Calculated properties

monoclinic Hg₄S₂SeTe [Cm] was studied in DFT (r2SCAN), where its wavenumber of the lowest-lying optical phonon at the Brillouin zone centre (negative if imaginary) equals -70.76 cm⁻¹.
Within mTASK, B4PAsSb2 [Pmm2] (at 4 GPa) is found to have a calculated direct band gap of 0.390 eV.
Within DFT (PBEsol), HfRhPdCu [Pmmm] is found to have a cell volume per atom of 14.6 Å³/atom.
trigonal Cu₂CaSe₂ [P3̄m1] was studied in DFT (LDA), where its average electron effective mass equals 0.11 m_0.
MnHfO3 [R-3] was studied in hybrid DFT (HSE06) (remark: without LO-TO splitting), where its highest Γ-point phonon frequency equals 660 cm⁻¹.
Within HSE12, orthorhombic BiSbIn₂O₆ [Pmn2₁] is found to have an average electron effective mass of 0.64 m_0.
Within MACE-MPA-0 (machine-learned potential), cubic AlMn [Pm3̄m] ((110) in-plane biaxial strain of +1.6%) is found to have a wavenumber of the lowest-lying optical phonon at the Brillouin zone centre (negative if imaginary) of 246.0 cm⁻¹.
YAgS2 [P2/m] was studied in WC (remark: doubtful: it includes the strain energy of another functional's geometry), where its E_f equals -1.37 eV/atom.